Simulation summary

According to r2SCAN+U, the (021) facet of monoclinic HgNiMn2O6 (No. 12) has a surface energy per unit area of 1.01 J/m^2.
According to DFT-r2SCAN, the (111) surface of beta1-Cu3Al (Fm-3m) has a surface energy per unit area of 1.84 J/m^2.